Simulation summary

formula & symmetry & method & remark & mixing enthalpy with respect to P-62m ScAuSn and P-62m ScAuZn [meV/atom] \\
\hline
Sc3Au3ZnSn2 & Amm2 & r²SCAN & doubtful: the cell and its end members may not have kept one structure & -37.31 \\